{"compound": "gas-phase dissociative ionization e⁻ + MgCp → Mg + Cp⁺ + 2 e⁻", "method": "PBE0-D3(BJ)//ωB97X-D3(BJ)", "remark": "not checked against measurements", "thermochemical threshold energy at 0 K [eV]": 10.24}
{"compound": "the reaction CoCl* + H* → Co* + HCl* on Co(0001)", "method": "harmonic transition-state theory on r2SCAN+rVV10//rev-vdW-DF2", "remark": "the same calculation in rev-vdW-DF2 missed its lab check on barriers; probably too high; no saddle, and the path may rise further", "log10 of the forward rate constant in s⁻¹ (200 °C, per site at unit coverages)": -7.0, "log10 of the forward rate constant in s⁻¹ (300 °C, per site at unit coverages)": -3.1, "log10 of the forward rate constant in s⁻¹ (400 °C, per site at unit coverages)": -0.4, "log10 of the backward rate constant in s⁻¹ (300 °C, per site at unit coverages)": 12.4}
{"compound": "4H-SiC", "space_group": "P63mc", "system": "vacancy of Si next to interstitial H, 4H polytype, charge 0, spin 3/2, on the hexagonal site of Si, about C3v symmetry, nucleus: C with 4 Si at 1.88 to 1.89 Å, 2.91 Å from the atom with the most spin, mean of 3 alike", "method": "r2SCAN on HSE06 geometries", "remark": "a state with opposed spins is lower; not HSE06's ground state; in a test radical the isotropic part was over 25% off the all-electron value", "isotropic ¹³C hyperfine coupling a [MHz]": 6.56, "axial ¹³C hyperfine coupling b (A∥ = a + 2b) [MHz]": 1.73}
{"compound": "orthorhombic B4 Rh1 Y1", "space_group": "Pbam, No. 55", "system": "r2SCAN cell and atomic positions, with b > a > c", "method": "HSE06 + Boltzmann transport with a constant mean free path", "remark": "the same calculation in r2SCAN missed its lab check; the mean Hall coefficient's sign depends on the scattering that is assumed", "ordinary weak-field Hall coefficient at 295 K (negative if electron-like) (field along a) [×10⁻¹⁰ m³/C]": -5.36, "ordinary weak-field Hall coefficient at 295 K (negative if electron-like) (field along b) [×10⁻¹⁰ m³/C]": 3.43, "ordinary weak-field Hall coefficient at 295 K (negative if electron-like) (field along c) [×10⁻¹⁰ m³/C]": -6.86, "ordinary weak-field Hall coefficient at 295 K (negative if electron-like) (averaged over directions) [×10⁻¹⁰ m³/C]": -2.93}
{"compound": "the gas-phase reaction InCl2(NHiPr) → InCl2 + NHiPr", "method": "ωB97M(2)//PBE0-D3(BJ)", "remark": "not checked against measurements", "bond dissociation enthalpy at 298 K [kJ/mol]": 272.8}
{"compound": "aqueous cleavage of the B-N bond of B(NH2)(OH)-NHB(NH2)2 (a cluster model of boron nitride) by OH⁻", "system": "microsolvated by 3 extra waters, 1 mol/L etchant, associative route", "method": "ωB97M-V/SMD//B3LYP-D4", "remark": "this method missed its lab check", "electronic energy of the reactant complex relative to the separated reactants [kJ/mol]": -48.2, "electronic energy of the first transition state relative to the separated reactants (B-O forms) [kJ/mol]": 6.8, "electronic energy of the first intermediate relative to the separated reactants (adduct) [kJ/mol]": -37.3, "electronic energy of the second transition state relative to the separated reactants (H transfer) [kJ/mol]": -12.1, "electronic energy of the second intermediate relative to the separated reactants (adduct) [kJ/mol]": -27.7, "electronic energy of the third transition state relative to the separated reactants (B-N breaks) [kJ/mol]": -13.1}
{"compound": "amorphous indium gallium zinc oxide with an atomic ratio of In:Ga:Zn = 1:2:1", "system": "O atom (bonded to 3 Ga; 2.88 Å from the defect) at an O vacancy (charge 0; the missing O was bonded to 2 Ga and 1 Zn; nearest metals Zn at 1.6 Å, Ga at 1.6 Å, Ga at 1.6 Å, Ga at 3.1 Å and Ga at 3.3 Å)", "method": "HSE06 on r2SCAN geometries", "remark": "such values missed their lab check; a learned potential made the glass", "quadrupole coupling C_Q of ¹⁷O [MHz]": 6.16}
{"compound": "OH-terminated amorphous SiO2 (4.1 OH nm⁻²)", "system": "reaction O-H* + Si(nBu)(OH)3 → O-Si(nBu)(OH)2* + H2O (Si(nBu)(OH)3 = butyltrihydroxysilane), surface cell area 1.45 nm²", "method": "r2SCAN+rVV10", "remark": "this method missed its lab check on barriers; one patch of a glass that a learned potential made; the slab has a lower form", "activation barrier (from the adsorbed state) [eV]": 1.21, "transition-state energy (relative to the separated reactants) [eV]": -0.17}
{"compound": "Ru (0001), bare", "system": "reaction SiH3(NiPr2) → SiH3* + NiPr2* (SiH3(NiPr2) = (diisopropylamino)silane) at a full inhibitor layer of butanethiol (bound by BuSH → C4H9S* + ½ H2; 5.7 per nm²), less one molecule per cell,, surface cell area 1.57 nm²", "method": "rev-vdW-DF2//r2SCAN+rVV10", "remark": "not checked against measurements; from a constrained structure, not a true saddle; the inhibitors move aside, over an unknown barrier", "transition-state energy (relative to the separated reactants) [eV]": 2.28, "activation barrier (from the adsorbed state) [eV]": 2.80, "shift of the transition-state energy by the inhibitor (inhibited less uninhibited surface, each at its best site) [eV]": 4.67}
{"compound": "atomic Cl adsorbed on bare C54-TiSi2(001)", "system": "coverage 0.64 per nm²", "method": "optB88-vdW", "remark": "not checked against measurements; the clean slab may have lower forms; the thin slab distorts; the surface is metastable, as it has a lower form; a bond of the surface opens", "adsorption energy (negative if bound) [eV]": -4.27, "adsorption energy (against half a free Cl2 molecule) [eV]": -2.90}
{"compound": "a free-standing (001) film of 6 cation layers cut from antipolar orthorhombic (Pbca) Hf0.5Zr0.5O2", "system": "indexed on a 10.0 × 5.2 × 5.1 Å cell, Hf and Zr in alternate planes, with 5 H2O taken up on each face per 53 Å² cell", "method": "r2SCAN+rVV10", "remark": "not checked against measurements", "mean Bader charge of H2O bound to no cations (at the surface) [e]": -0.01}
{"compound": "reaction Ti(CH3)2Cp2* → Ti(CH2)(CH3)Cp2* + H* on Si-terminated TiSi(210) (axes b < c < a)", "method": "harmonic transition-state theory on RPBE//rev-vdW-DF2", "remark": "the barrier may be too low, as DFT didn't follow the whole path", "log10 of the backward rate constant in s⁻¹ (300 °C, per site at unit coverages)": 6.1, "log10 of the reaction probability per collision from the gas (300 °C)": -17.5}
{"compound": "the gas-phase dissociation SeI3⁻ → SeI2 + I⁻", "method": "ωB97M-V//ωB97X-D3(BJ)", "remark": "not checked against measurements", "dissociation energy at 0 K [eV]": 1.05}
{"compound": "gas-phase DEA channel Ir(CO)(NH3) + e⁻ → Ir(CO)⁻ + NH3", "method": "B2GP-PLYP-D3(BJ)//ωB97X-D3(BJ)", "remark": "not checked against measurements; includes a large, rough spin-orbit shift", "thermochemical threshold energy at 0 K [eV]": 0.35}
{"compound": "alpha-Al2O3", "space_group": "R-3c", "system": "F on O's site next to interstitial H, charge 0, atom: F with 3 Al at 1.76 to 2.16 Å and 1 O at 2.25 Å, part of the defect", "method": "r2SCAN ΔSCF", "remark": "such values missed their lab check, which had only other elements", "core-level F 1s binding-energy shift (relative to F on O's site at charge +1) [eV]": -2.60, "initial-state part of the F 1s shift (relative to F on O's site at charge +1) [eV]": -2.58, "final-state (screening) part of the F 1s shift (relative to F on O's site at charge +1) [eV]": -0.02}
{"compound": "the gas-phase dissociation InMe(NiPr2) → InMe + NiPr2", "method": "ωB97M-V//ωB97X-D3(BJ)", "remark": "not checked against measurements", "bond dissociation energy at 0 K [eV]": 1.03}